optB88-vdW//rev-vdW-DF2 gives the reaction CH2COH* → CHCOH* + H* on Ni(111) (remark: not checked against measurements) a reaction energy with each species adsorbed separately of -0.56 eV.
HSE06-D3(BJ)//r2SCAN+rVV10 with a CCSD(T) cluster correction gives the reaction Cl* + H* → HCl(g) (recombinative desorption) at two bonded surface atoms (Ge-Cl and Ge-H) on otherwise H-terminated Si(110) (1.25 nm² cell) (remark: not checked against measurements) a reaction energy ΔEr to the isolated products of 2.21 eV, a reaction energy with products still adsorbed of 1.94 eV and a product desorption energy of 0.27 eV.
RPBE//rev-vdW-DF2 gives the surface reaction CH₂N(a) → HCN(a) + H(a) on the Si termination of HfSi(210) (unit cell axes b < c < a) (remark: not checked against measurements) a reaction energy with each species adsorbed separately of 0.77 eV.
r2SCAN+rVV10//rev-vdW-DF2 predicts that the decomposition of surface-bound Ru(CH₃C(O)CHC(CH₂)O)(acac) to adsorbed ruthenium mono(acetylacetonate) and adsorbed CH₃C(O)CHC(CH₂)O on the ruthenium (101̄1) surface (acac: acetylacetonate) (remark: this method puts whole depositions too far uphill; close to its periodic image, so may depend on the cell's size) has a reaction energy with each species adsorbed separately of -0.37 eV.
optB88-vdW//rev-vdW-DF2 predicts that the reaction Co(acac)* → Co(CH3C(O)CHC(CH2)O)* + H* on Co/Si-terminated CoSi(100) (acac: acetylacetonate) (remark: this method puts whole depositions too far uphill) has a reaction energy with each species adsorbed separately of 0.21 eV.
rev-vdW-DF2 gives the reaction MoCpCl2* → MoCl2* + (Cp)* on Mo(110) (remark: this method puts whole depositions too far uphill) a reaction energy with each species adsorbed separately of -0.51 eV.
RPBE//rev-vdW-DF2 predicts that the elementary step SiH₂F₂* → SiH₂F* + F* on the Si-terminated (011) surface of PtSi (axes b < a < c) (remark: not checked against measurements) has a reaction energy with each species adsorbed separately of -1.06 eV.
r2SCAN+rVV10 predicts that the reaction RuO4 → RuO4* (between the inhibitors) at a full inhibitor layer of benzotriazole (bound by benzotriazole → C6H4N3* + ½ H2; 4.7 per nm²) on bare Cu(111) slab (1.48 nm² cell) (remark: not checked against measurements; the inhibitors move aside, over an unknown barrier) has an energy of the adsorbed products relative to the separated reactants of -3.14 eV.
optB88-vdW//r2SCAN+rVV10 gives the reaction N-H* + SiCl4 → N-SiCl3* + HCl on NH₂/OH/NH-terminated amorphous Si₂N₂O (1.7, 3.4 and 3.4 groups/nm², respectively) (1.18 nm² cell) (remark: not checked against measurements; its edge-sharing tetrahedra may be unusually reactive; one patch of a glass that a learned potential made; the adsorbed by-product has given its proton to another atom; the slab has a lower form) an energy of the adsorbed products relative to the separated reactants of -1.01 eV and a by-product desorption energy of 0.84 eV.
optB88-vdW//rev-vdW-DF2 gives the reaction Al(CH3CH(CH2)CH3)(Cp)* → Al(CH3CH(CH2)CH3)* + (Cp)* on Al-terminated RuAl(100) (remark: this method puts whole depositions too far uphill) a reaction energy with each species adsorbed separately of 0.39 eV.
r2SCAN+rVV10//rev-vdW-DF2 gives the reaction cyclo[CH(SiI3)CHCHCHCH]* → (Cp)* + SiI3* on Si-terminated C49-TiSi2(021) (axes a < c < b) (remark: not checked against measurements; the surface itself rearranges; an adsorbate has partly split) a reaction energy with each species adsorbed separately of -0.30 eV.
HSE06-D3(BJ)//r2SCAN+rVV10 predicts that the reaction OH* + HexSH → C6H13S* + H2O (HexSH = hexanethiol) on amorphous Al2O3 with 7.2 OH per nm² (1.11 nm² cell) (remark: not checked against measurements; one patch of a glass that a learned potential made; the product isn't quite the equation's; the slab has a lower form) has an overall reaction energy, separated reactants to separated products of -0.39 eV.
HSE06-D3(BJ)//r2SCAN+rVV10 gives the etch step (*F)2(*O)2(*OH)Zn → the surface without it + ZnF2(g) (ZnF2 leaving; once the site has reacted with 2 HF) on pristine amorphous InGaZnO₄ surface (1.16 nm² cell) (remark: not checked against measurements; one patch of a glass that a learned potential made; other bonds change too) an overall reaction energy to the desorbed products of 2.82 eV.
RPBE//rev-vdW-DF2 predicts that the elementary step N(CH₃)₃* + * → CH₃N(CH₂)CH₃* + H* on Al₃Ta(110) with Al termination (remark: not checked against measurements) has a reaction energy with each species adsorbed separately of 0.43 eV.
r2SCAN+rVV10 gives the reaction N-H* + Hf(NMe2)4 → N-Hf(NMe2)3* + HNMe2 (Hf(NMe2)4 = tetrakis(dimethylamido)hafnium) at a full inhibitor layer of butyltrihydroxysilane (bound by Si(nBu)(OH)3 + NH2* → SiC4H11O3* + NH3; 3.4 per nm²), less one molecule per cell, on amorphous Si₃N₄ with 4.3 NH₂ and 4.3 NH per 100 Å² of surface (1.16 nm² cell) (remark: not checked against measurements; its edge-sharing tetrahedra may be unusually reactive; one patch of a glass that a learned potential made; the reference layer relaxed to a lower form; the slab has a lower form) an energy of the adsorbed products relative to the separated reactants of -0.18 eV.
r2SCAN+rVV10 gives the reaction SiH3* → SiH2* + H* (decomposition of an adsorbed fragment; the group's H moves to a surface C atom that is two bonds from its site) at two neighbouring top atoms (C-SiH3 and bare C) on otherwise H-covered (0001̄) surface of 4H-SiC (0.98 nm² cell) (remark: not checked against measurements) a reaction energy (ΔE_rxn) of -0.47 eV.
HSE06-D3(BJ)//r2SCAN+rVV10 predicts that the reaction CH(CH3)2* → H* + C3H6(g) (β-hydride elimination; the group's β H atom goes to a surface Si atom that is two bonds from its site) at the two atoms of one dimer (Si-CH(CH3)2 and Si-H) on Si(001) 2×1 surface without co-adsorbates (2.36 nm² cell) (remark: not checked against measurements; a state with two lone dangling bonds may have a lower, spin-polarized form) has a reaction energy ΔEr to the isolated products of 1.97 eV, a reaction energy with products still adsorbed of 1.17 eV and a product desorption energy of 0.80 eV.
rev-vdW-DF2 gives the reaction BBB* → B2* + B* on Ru/Si-terminated CsCl-type RuSi(110) (remark: not checked against measurements; the surface itself rearranges) a reaction energy with each species adsorbed separately of 0.53 eV.
rev-vdW-DF2 predicts that the reaction CCN* → C2* + N* on Si-terminated NiSi2(111) (remark: not checked against measurements) has a reaction energy with each species adsorbed separately of 1.32 eV.
HSE06-D3(BJ)//r2SCAN+rVV10 gives the reaction OH* + imidazole → N2C3H3* + H2O on methylated amorphous SiO2 (a model of SiOCH), with 2.8 Si-CH3 and 1.4 OH per nm² (1.45 nm² cell) (remark: not checked against measurements; one patch of a glass that a learned potential made; the slab may have a lower form) an energy of the adsorbed products relative to the separated reactants of -0.16 eV, an overall reaction energy, separated reactants to separated products of 0.35 eV and a by-product desorption energy of 0.51 eV.
rev-vdW-DF2 predicts that *Mo(CO)₄ → *Mo(CO)₃ + *CO on the Si-terminated (110) facet of Mo₃Si (remark: this method puts whole depositions too far uphill) has a reaction energy with each species adsorbed separately of -0.82 eV.
RPBE//rev-vdW-DF2 gives the reaction SiCl2I2* → SiCl2I* + I* on Si-terminated ZrSi2(021) (axes c < a < b) (remark: not checked against measurements) a reaction energy with each species adsorbed separately of -1.61 eV.
RPBE//r2SCAN+rVV10 predicts that the etch step *HfF5 + *O + HF(g) + HF(g) → *HfF5-F + *O-H + HF(g) (HF splitting its H-F bond over HfF5 and O, with a second HF as the proton's relay) on fluorinated monoclinic HfO₂(1̄11) surface at a F coverage of 18.3 nm⁻² (1.31 nm² cell) (remark: not checked against measurements; other bonds change too; the product isn't quite the equation's; the surface is metastable, as it has a lower form) has an overall reaction energy, separated reactants to separated products of 0.88 eV, an energy of the adsorbed product state with respect to the separated reactants of 0.86 eV and an E_des of the gaseous product of 0.02 eV.
RPBE//rev-vdW-DF2 gives the surface reaction Ti(cyclo[CCHCHCHCH])Cl₃(ads) → TiCl₃(ads) + cyclo[CCHCHCHCH](ads) on Al₃Ti(110) (Al termination) (remark: this method puts whole depositions too far uphill) a reaction energy with each species adsorbed separately of 0.43 eV.
rev-vdW-DF2 gives the reaction Al(CH3)2F* → Al(CH3)F* + CH3* on Al-terminated γ-TiAl(110) (remark: this method puts whole depositions too far uphill) a reaction energy with each species adsorbed separately of 0.03 eV.
rev-vdW-DF2 on r2SCAN+rVV10 geometries gives the reaction Si-C + H2 → Si-H + H-C of one molecule with one Si-C bond in amorphous SiBCN with 8 at.% H (Si₂₈B₂₄N₅₄C₈H₁₀ model) (at one 1.77 Å bond picked for a low transition state and for a low product, with the attacked Si bonded to 2 N and 1 C, and the leaving C to 1 B and 2 Si at angles of 110° and 117° to the bond) (remark: the same calculation in r2SCAN+rVV10 missed its lab check on reaction energies; the glass is a bond-switching model; other bonds change too; this glass's gap and easiest reactions may be those of defects; the attacked bond doesn't fully break) an energy of reaction from the separated gas molecule and glass, negative when energetically favored of -1.98 eV.
optB88-vdW//rev-vdW-DF2 predicts that the reaction CH4* → CH3* + H* on Al/Ni-terminated NiAl(110) precovered with 5.3 CH3 per nm² (0.94 nm² cell) (remark: not checked against measurements) has a reaction energy with each species adsorbed separately of 0.67 eV.
optB88-vdW//rev-vdW-DF2 gives the dissociation of Ta(NH₂)F₃* into Ta(NH)F₃* and H* on N-terminated ε-TaN(101̄1) (remark: this method puts whole depositions too far uphill) a reaction energy with each species adsorbed separately of -1.12 eV.
optB88-vdW//rev-vdW-DF2 gives the reaction Al(iPr-amd)I2* → Al(iPr-amd)I* + I* on Al/Co-terminated CoAl(110) (iPr-amd: N,N'-diisopropylacetamidinate) (remark: this method puts whole depositions too far uphill; an adsorbate has partly split; a bond is so stretched that an adsorbate may be little more than its pieces) a reaction energy with each species adsorbed separately of -0.31 eV.
RPBE//rev-vdW-DF2 predicts that cleavage of Si₂H₆* into 2 SiH₃* on Si-terminated WSi₂(112) in its tetragonal phase (remark: not checked against measurements) has a reaction energy with each species adsorbed separately of -1.43 eV.
r2SCAN+rVV10//rev-vdW-DF2 gives the reaction Al(C2H5)(acac)* → Al(acac)* + C2H5* on Al/Rh-terminated RhAl(110) (acac: acetylacetonate) (remark: this method puts whole depositions too far uphill) a reaction energy with each species adsorbed separately of 0.38 eV.
HSE06-D3(BJ)//r2SCAN+rVV10 predicts that the reaction C2H5* + H* → C2H6(g) (recombinative desorption) at an adatom and the nearest rest atom (N-C2H5 and Ga-H) on otherwise H-covered GaN(0001)-2×2 with N adatoms (1.05 nm² cell) (remark: not checked against measurements; the reference surface relaxed to a lower form) has a reaction energy ΔEr to the isolated products of 2.30 eV, a reaction energy with products still adsorbed of 1.82 eV and a product desorption energy of 0.48 eV.